DFT results

Ga4PAs3 [Cm], (010) surface, 4.0 Å film; PET-OMAD-S+D3(BJ) (machine-learned potential); γ_surf: 0.85 J/m²
trigonal Te (0001) surface, 14.0 Å film; BLYP (remark: doubtful: it includes the strain energy of another functional's geometry); γ_surf: 0.43 J/m²
RuGe [Pm-3m], (110) surface, 4.2 Å film; DFT-PBEsol; γ_surf: 1.70 J/m²
monoclinic GeSiO4 (001) surface [#14], 7.1 Å film; RPBE (remark: doubtful: it includes the strain energy of another functional's geometry); γ_surf: 0.98 J/m²
rhombohedral Mg3ZnO4 (magnesium zinc oxide) [#166], (11-20) slab, 6.0 Å film; PET-OMat-S (machine-learned potential); γ_surf: 1.86 J/m²
orthorhombic MgGeN2 [Pna21], (100) surface, 5.5 Å film; PW91 (remark: doubtful: it includes the strain energy of another functional's geometry); γ_surf: 1.63 J/m²
orthorhombic TaWMo2Si8 (tantalum tungsten molybdenum silicide) [#35], (010) slab, 3.9 Å film; DFT-PBEsol; γ_surf: 2.53 J/m²
monoclinic Ga2AlAs2Sb (010) surface [#8], 8.4 Å film; PET-OMat-S (machine-learned potential); γ_surf: 0.54 J/m²